First-principles data

Compound, System, Functional, Remark, C_Q(⁶⁷Zn) [MHz], Quadrupolar asymmetry parameter ηQ
reduced-density amorphous InGaZnO4 (ρ = 4.75 g cm⁻³), "Zn atom (neighbours O at 1.91, 1.92 and 1.95 Å; H at 1.77 Å; nearest metal Zn at 2.90 Å; 1.69 Å from the defect) at an O vacancy holding one H (charge -1; as H on metal; the missing O was bonded to 1 In and 3 Zn; nearest metals Zn at 1.7 Å, In at 2.0 Å, Zn at 2.3 Å, Zn at 3.1 Å and Zn at 3.2 Å)", LAK on r2SCAN geometries, "such values missed their lab check; a learned potential made the glass; it may ionize in a larger cell; metals trap two of the electrons, and in HSE06 such forms are almost never as stable as charge +1", 22.0, 0.37